Simulation summary

Task: estimate the ωB97X-D3(BJ) result for the transition state of the gas-phase protolysis Ru(Me-amd)2(CO)2 + CH3CH(CH3)OH → Ru(CH3CH(CH3)O)(Me-amd)(CO)2 + HMe-amd (singlet path; HMe-amd: N,N'-dimethylacetamidine, Me-amd: N,N'-dimethylacetamidinate).
Answer: H-N distance (forming bond) 1.67 angstrom and Mayer bond order of the forming H-N bond 0.07

Q: What does HSE06 ΔSCF give for an O atom (bonded to 4 Hf at 2.11 to 2.35 Å; 2.1 Å from the defect's centre; 1.6 Å into the amorphous HfO2 from the SiO2/HfO2 interface nearest the channel's upper face) at an O vacancy (charge 0; 3.5 Å into the amorphous HfO2 from the SiO2/HfO2 interface nearest the channel's upper face) in a stack of HfO2/SiO2 gate stack on Si(110) (remark: atoms' shifts narrowly missed their lab check; one small model of the interface; includes this model's interface dipole)?
A: The O 1s BE shift vs. the mean BE inside defect-free a-SiO2 on the channel's top surface is -1.09 eV.

Q: What does DFT (r2SCAN) give for an O atom (bonded to 2 In, 1 Ga and 1 Zn; to 1 In, 1 Ga and 1 Zn without the defect; 2.33 Å from the defect) at an O vacancy with one H 2.2 Å away (charge -1; as H on metal; the missing O was bonded to 1 Ga and 2 Zn; the metals nearest to the vacant site are In at 1.6 Å, In at 1.8 Å, Ga at 2.5 Å, Zn at 2.6 Å and Zn at 3.2 Å) in amorphous InGaZnO_x (In/Ga/Zn molar ratio 2/1/3) (remark: not checked against measurements; a learned potential made the glass; the structure isn't a minimum in HSE06; metals trap two of the electrons, and in HSE06 such forms are almost never as stable as charge +1; includes a lasting rearrangement of the glass; without the cell's charged background, about 0.2 eV higher per unit of positive charge; with the core hole its sign may differ)?
A: The initial-state O 1s binding energy relative to the average for oxygen in the defect-free film is 0.24 eV and the change in the atom's initial-state O 1s binding energy on introducing the defect is 0.52 eV.

Task: estimate the transition-state theory on r²SCAN+rVV10 result for the reaction O-H* + O-TaCl4* → (O)2TaCl3* + HCl (later ligand exchange; following O-H* + TaCl5 → O-TaCl4* + HCl; the grafted Ta is bonded to one O and two OH of the surface) on hydroxylated α-Al2O3(0001) surface (15.3 bridging OH nm⁻²) (1.37 nm² cell) (remark: this method missed its lab check on barriers; a higher saddle may lie on the way; the products lie above the transition state).
Answer: base-10 logarithm of the barrier-crossing rate constant in s⁻¹ at 100 °C 6.1, base-10 logarithm of the barrier-crossing rate constant in s⁻¹ at 200 °C 7.5, base-10 logarithm of the barrier-crossing rate constant in s⁻¹ at 300 °C 8.4 and base-10 logarithm of the barrier-crossing rate constant in s⁻¹ at 400 °C 9.1

Task: estimate the DFT (PBEsol) result for a perovskite SrZrO3 supercell of 8 formula units with 2 O replaced by N and another 1 O removed (lowest arrangement found, stress-free, space group P1, pseudocubic axes a ≤ b ≤ c) (remark: not checked against measurements).
Answer: cell length a 4.085 angstrom, lattice parameter b 4.100 angstrom, length of lattice vector c 4.114 angstrom, V/f.u. 68.91 Å3, mean angle subtended at a shared anion by adjacent octahedral cations 156.0 ° and largest deviation of α, β or γ from 90° 0.4 °

Task: estimate the ωB97M-V/SMD//B3LYP-D4 result for the second transition state in the aqueous cleavage of the Si-N bond of Si(OH)F2-NHSiH3 (a cluster model of silicon nitride) by H3PO4 with H3O⁺ (3 further explicit waters, etchant at 1 mol/L, its parts already together, associative path; at this point: H transfer).
Answer: Wiberg bond index of the Si–N bond to the leaving group 0.65, intrinsic atomic orbital partial charge on the central silicon atom 1.95 e and IAO partial charge of the leaving nitrogen atom -1.11 e

Task: estimate the DFT (r2SCAN) result for an O atom (bonded to 1 In and 2 Ga; 2.26 Å from the defect) at an O vacancy (charge 0; the missing O was bonded to 3 Ga; nearest metals Ga at 1.4 Å, Ga at 1.8 Å, Ga at 2.2 Å, Ga at 3.4 Å and Ga at 3.4 Å) in In-Ga-O in the amorphous phase (In:Ga at. ratio 1:5) (remark: such values missed their lab check; a learned potential made the glass).
Answer: C_Q (e²qQ/h) of ¹⁷O 5.83 MHz and asymmetry parameter η of the electric field gradient tensor 0.68

Task: estimate the RPBE on rescaled r²SCAN geometries result for the bound vacancy–phosphorus pair in cubic platinum (Pt) in #225 (P next to 8 Pt, including the vacancy's formation, P taken from P2 gas) (remark: not checked against measurements; run without spin, though r2SCAN would give the crystal moments).
Answer: energy of solution ΔE_sol (ZPE not included) -0.70 eV and solution energy including r2SCAN zero-point energy -0.69 eV

Q: What does r²SCAN ΔSCF give for an N atom (bonded to 6 Ti at 2.10 to 2.20 Å; 2.9 Å from the defect's centre; 4.3 Å into the electrode from the electrode's other outer plane) at O on N's site (4.3 Å into the electrode from the electrode's outer plane) in a stack of TiN(001)/m-ZrO2(010)/TiN(001) (+5.5 O/nm²) (remark: atoms' shifts narrowly missed their lab check; one small model of the interface)?
A: The N 1s BE (vs. EF, calibrated to one measured line) is 397.13 eV and the N 1s XPS chemical shift from the mean line of the electrode interior in the defect-free stack is -0.05 eV.

Q: What does RPBE//r²SCAN+rVV10 give for the reaction O-SiH(NMe2)2* + H2O → O-SiH(NMe2)(OH)* + HNMe2 (co-reactant's ligand exchange; following O-H* + SiH(NMe2)3 → O-SiH(NMe2)2* + HNMe2; the grafted Si is bonded to one O of the surface) on monoclinic HfO2(-111) bearing 2.3 terminal OH and 2.3 bridging OH per nm² (hydroxylated) (1.31 nm² cell) (remark: not checked against measurements)?
A: The ΔE_ads of the pre-reaction complex (negative when bound) is -0.68 eV and the net energy change from isolated reactants to isolated products is -0.94 eV.

Task: estimate the harmonic transition-state theory on optB88-vdW//rev-vdW-DF2 result for the elementary step CH3OH* → CH2OH* + H* on O-covered Mo(110) with 10.7 preadsorbed O atoms per nm² (1.12 nm² cell) (remark: the same calculation in rev-vdW-DF2 missed its lab check on clean surfaces' barriers; the layer has a lower arrangement that the search missed; any barrier to entering the layer is left out).
Answer: log10(sr) at 300 °C, with sr the reactive sticking coefficient without blocking by the layer -5.3

Q: What does r²SCAN-D4//ωB97X-D3(BJ) give for the gas-phase abstraction MoH2(EtCp)2 + NH2 → MoH(EtCp)2 + NH3 (remark: the same calculation in ωB97M-V missed its lab check on activation energies)?
A: The ΔH‡ (298 K, doublet path, vs. separated reactants) is -16.6 kJ/mol.

Q: What does optB88-vdW//rev-vdW-DF2 give for scission of surface-bound HfH(NH2)F into surface-bound HfHF and NH2 on the Hf/N termination of HfN(100) (remark: this method puts whole depositions too far uphill)?
A: The reaction energy at infinite separation of the adsorbed species is 0.74 eV.

Q: What does r²SCAN ΔSCF on r²SCAN+rVV10 geometries give for a surface Ti atom (bonded to 6 O; 1.4 Å below the adsorbate-free surface's top heavy atom) beside the adsorbed product of the step O-Ti(OEt)3* + H2O → O-Ti(OH)(OEt)2* + EtOH (earlier: Ti(OEt)4 monomer binds at O-H and loses OEt as EtOH) on hydroxylated anatase TiO2(001), with 4.7 terminal OH per nm² (coverage 0.78 per nm²) (remark: its lab check passed, but had no case like this; the real surface's full reconstruction is left out; the product may have lower forms; less sure for a transition metal in a compound)?
A: The titanium 2p3/2 core-electron binding energy shift (ΔCEBE) from the same level in the substrate is -0.40 eV, the initial-state term of ΔEB(Ti 2p3/2) relative to the substrate line is -0.62 eV and the final-state relaxation term in BE(Ti 2p3/2) − BE(substrate Ti 2p3/2) is 0.22 eV.

Task: estimate the LAK on r²SCAN geometries result for a Zn atom (bonded to 4 O; 2.99 Å from the defect) at interstitial H (charge -1; as a hydroxyl; nearest metals Zn at 2.4 Å, Zn at 2.5 Å, Zn at 2.7 Å, Zn at 2.8 Å and Zn at 2.8 Å) in In-Zn-O in the amorphous phase (In:Zn at. ratio 1:5) (remark: such values missed their lab check; a learned potential made the glass; it may ionize in a larger cell; metals trap two of the electrons, and in HSE06 such forms are almost never as stable as charge +1; the sign means little, as η is near 1).
Answer: C_Q(⁶⁷Zn) 16.6 MHz

Q: What does r²SCAN+rVV10 give for the band of the Mo-Cl stretch of Cl bonded to Mo (mixed with the skeletal bend at Mo bonded to three Cl and two O; one mode per cell) at the reacting site before the step O-MoOCl3* + H2S → O-MoOCl2(SH)* + HCl (earlier: MoOCl4 binds at O-H and loses Cl as HCl) on low-cristobalite SiO2(101) (single-silanol coverage: 4.9 nm⁻²) (1.6 nm² cell) (remark: not checked against measurements; less sure, as it couples to atoms that were held)?
A: The integrated IR absorption intensity per cell, polarised along the surface normal is 0.7 km/mol.

Task: estimate the r²SCAN + T-matrix and Boltzmann transport result for ruthenium incorporated on the indium sublattice in bixbyite diindium trioxide in #206 (S6-symmetric In site, charge +2, 3 unpaired electrons, no free-carrier scattering, 1e20 defects/cm³) (remark: this method missed its lab check on dopants that give free carriers; leaves out scattering by the defect's spin or reorientation; the change in the bonds probably reaches beyond the atoms calculated).
Answer: mode-averaged phonon scattering rate at 0.5 THz due solely to defect-induced mass disorder 0.00022 ns⁻¹, mode-averaged phonon scattering rate at 1 THz due solely to defect-induced mass disorder 0.0036 ns⁻¹, mode-averaged phonon scattering rate at 1.5 THz due solely to defect-induced mass disorder 0.020 ns⁻¹, mode-averaged phonon scattering rate at 2 THz due solely to defect-induced mass disorder 0.076 ns⁻¹, mode-averaged phonon scattering rate at 3 THz due solely to defect-induced mass disorder 1.1 ns⁻¹ and mode-averaged phonon scattering rate at 4 THz due solely to defect-induced mass disorder 1.5 ns⁻¹

Q: What does HSE06 on r²SCAN geometries give for a Ga atom (bonded to 4 O at 1.84 to 1.89 Å) in Ga-Zn-O in the amorphous phase (Ga:Zn at. ratio 2:1) (defect-free, quenched sample 6) (remark: such values missed their lab check; a learned potential made the glass)?
A: The ⁷¹Ga quadrupole coupling constant (C_Q) is -15.3 MHz.

Task: estimate the PBE0-D3(BJ)/SMD//B3LYP-D4 with no outer waters and a literature proton hydration energy result for the dissociation of [Cr(C2H6O7P2)(H2O)4]⁺ into [Cr(C2H5O7P2)(H2O)4] and H⁺ in aqueous solution (ligand, in any protonation state: 1-hydroxyethane-1,1-diphosphonate) (remark: the same calculation in ωB97M-V/SMD missed its lab check; the method's mean absolute error on like measurements is 4.1 log units).
Answer: pK_a at 25 °C 1.9

Task: estimate the HSE06-D3(BJ)//r²SCAN+rVV10 result for the reaction NH3(g) + H* → NH2* + H2(g) (exchange with a surface group; the two bonds swap partners) at a surface Si atom on H-terminated 2×1 surface of 3C-SiC(001) (1.52 nm² cell) (remark: not checked against measurements).
Answer: adsorption energy of the reactant before it reacts (negative values mean binding) -0.23 eV, E(separated products) − E(separated reactants) -0.29 eV, energy of the adsorbed products relative to the separated reactants, before desorption -0.35 eV and E_des of the gaseous product 0.07 eV

Q: What does ωB97M-V on a saddle from the learned potential OrbMol-v2 give for Ru(CH2CHCHCH2)(CO)2 + GeH4 → RuH(CH2CHCHCH2)(GeH3)(CO)2 (gas phase, oxidative addition) (remark: not checked against measurements; DFT didn't confirm this saddle)?
A: The saddle-point electronic energy on the singlet PES relative to the reactant asymptote is 44.9 kJ/mol.

Q: What does dielectric-dependent range-separated hybrid r²SCAN give for the F_S defect in freestanding single-layer 2H-WS2 at +2% biaxial strain (remark: a charge is only barely stable)?
A: The stable charge state, max. is 1 e and the lowest accessible stable charge state q is -1 e.

Task: estimate the DD-r²SCAN result for the complex formed by silicon incorporated on the boron sublattice and sulfur incorporated on the nitrogen sublattice in cubic boron nitride (BN) in #216 (in its lowest form at each charge) (remark: the pair may not be bound; not checked against measurements).
Answer: (2+/+) charge transition level above the VBM 4.69 eV, linear pressure coefficient of ε(+2/+1) − E_VBM 1 meV/GPa and d(EC − ET)/dp, +2/+1 level 3 meV/GPa

Q: What does PW6B95-D3(BJ)//ωB97X-D3(BJ) give for the gas-phase reaction of MeCpPtMe3 with SiCl4 to give MeCpPtMe2Cl and SiCl3CH3 (remark: not checked against measurements; part of the path wasn't followed, so the barrier may be higher)?
A: The activation enthalpy at 298 K relative to the separated reactants on the singlet surface is 158.1 kJ/mol.

Task: estimate the PBEsol ΔSCF on r²SCAN+rVV10 geometries result for a surface O atom (bonded to H and Zr, and to Zr of the adsorbate; 0.2 Å above the adsorbate-free surface's top heavy atom) beside intact adsorbed Zr(NMe2)4 on surface-hydroxylated m-ZrO2(-111) (4.5 OH_br/nm²) (coverage 0.75 per nm²) (remark: its lab check passed, but had no case like this; a bond of the surface opens).
Answer: O 1s core-level binding energy (CLBE, from the surface's pre-adsorption vacuum level, aligned to one measured peak) 536.30 eV and oxygen 1s core-electron binding energy shift (ΔCEBE) from the same level in the substrate 1.47 eV

Q: What does ωB97M-V/C-PCM//B3LYP-D4 give for the aqueous SiF3-OSi(OH)3 + OH⁻ reaction (Si–O cleavage, SiO2 cluster model) (1 further explicit water, etchant at 1 mol/L, associative path) (remark: this method missed its lab check; with so few waters the barrier may be far off)?
A: The overall free-energy barrier ΔG‡ (25 °C, largest climb from the reactants or any earlier minimum) is 88.9 kJ/mol and the log10 k (Eyring, per bond, k in s⁻¹, 25 °C, 1 M etchant) is -2.8.

Q: What does DD-PBE0 on HSE06 geometries give for the complex formed by an oxygen vacancy and strontium incorporated on the hafnium sublattice in hafnium zirconate (HfZrO4) in #7 (polar orthorhombic phase, Hf and Zr in alternate (001) planes, charge -1, spin 1/2, on the O site with 2 Hf and 1 Zr at a mean 2.11 Å, about C1 symmetry, nucleus: Zr with 7 O at 2.04 to 2.27 Å, 3.53 Å from the atom with the most spin) (remark: the isotropic part lacks core polarization)?
A: The ⁹¹Zr dipolar hyperfine term T (A∥ = a_iso + 2T) is -0.69 MHz.

Q: What does r²SCAN+rVV10 give for In_4/β-Si3N4(0001) (bare surface) (lowest heaped or upright form) (remark: the surface is metastable, as it has a lower form)?
A: The shortest intracluster In–In distance is 2.92 angstrom, the minimum distance to surface N atoms is 2.18 angstrom, the net atomic charge summed over the cluster, Bader method is 1.88 e, the Hirshfeld net spin population N↑ − N↓ of the cluster is 0.0 Bohr magnetons and the cluster–support adhesion energy, E_adh (gas-phase cluster fixed in the adsorbed geometry as reference, positive for binding) is 7.77 eV.

Task: estimate the DFT (r2SCAN) result for the 13 O atoms (those within 4 Å of the defect) at an O vacancy holding one H (charge +1; as H on metal; the missing O was bonded to 1 In, 2 Ga and 1 Zn; nearest metals Ga at 1.8 Å, In at 2.3 Å, Ga at 2.8 Å, Zn at 2.9 Å and Zn at 3.2 Å) in amorphous In-Ga-Zn oxide (In:Ga:Zn = 1:4:1) (remark: not checked against measurements; a learned potential made the glass; without the cell's charged background, about 0.2 eV higher per unit of positive charge).
Answer: mean O 1s binding energy shift in the initial-state approximation, relative to the same atoms without the defect 0.30 eV

Q: What does r²SCAN+rVV10 give for the band of the N-C stretch of CH3 bonded to N (mixed with the N-C stretch of CH2 bonded to C and N; rock of CH3 bonded to N; the higher in wavenumber of 2 such; one mode per cell) at the reacting site after the step Hf(NEtMe)4 → Hf(NEtMe)3* + NEtMe* on p(2×2) buckled-dimer reconstruction of clean Si(100) (1.2 nm² cell) (remark: not checked against measurements; the product may have lower forms)?
A: The integrated IR absorption intensity per cell, polarised along the surface normal is 1.2 km/mol.

Task: estimate the G0W0@ωB97X-D3(BJ)//ωB97X-D3(BJ) result for gaseous O2 (name: oxygen) (remark: not checked against measurements).
Answer: negative of the energy of occupied level 1 relative to vacuum, counted from the highest, degenerate levels grouped 12.5 eV, negative of the energy of occupied level 2 relative to vacuum, counted from the highest, degenerate levels grouped 16.8 eV, negative of the energy of occupied level 3 relative to vacuum, counted from the highest, degenerate levels grouped 18.2 eV, negative of the energy of occupied level 4 relative to vacuum, counted from the highest, degenerate levels grouped 19.5 eV, negative of the energy of occupied level 5 relative to vacuum, counted from the highest, degenerate levels grouped 19.6 eV and negative of the energy of occupied level 6 relative to vacuum, counted from the highest, degenerate levels grouped 24.5 eV

Q: What does detailed balance with unit sticking on r²SCAN+rVV10//rev-vdW-DF2 give for Ni(dmap)2 adsorbed on Ni/Si-terminated NiSi(010) (axes b < a < c) (dmap: 1-dimethylamino-2-propoxide) (remark: the same calculation in rev-vdW-DF2 missed its lab check on binding energies; some starts fell apart, so it may be short-lived)?
A: The log10 of the desorption rate constant in s⁻¹ at 200 °C is -24.5, the log10 of the desorption rate constant in s⁻¹ at 300 °C is -17.1 and the log10 of the desorption rate constant in s⁻¹ at 400 °C is -12.0.